[DFT-PBEsol] CaMg2As2 (P-3m1), +0.75% biaxial strain in the (0001) plane: strain energy per atom = 0.964 meV atom⁻¹, average of the two in-plane principal stresses (tension taken as positive) = 0.918 GPa
[PET-OMat-S+D3(BJ) (machine-learned potential)] trigonal Al3PAs2 (P3m1), +2% (10-10) biaxial strain: strain energy per atom = 8.179 meV atom⁻¹, average of the two in-plane principal stresses (tension taken as positive) = 2.952 GPa
[PET-MAD-S 1.6 (machine-learned potential)] rhombohedral ScAlN2 (R3m), -0.8% strain applied along the [1-100] axis: strain energy per atom = 0.476 meV atom⁻¹, uniaxial stress (tension positive) = -1.582 GPa
[GFN1-xTB (tight binding)] trigonal SiC (P3m1), -2% strain applied along the [1-100] axis: strain energy per atom = 4.894 meV atom⁻¹, uniaxial stress (tension positive) = -6.789 GPa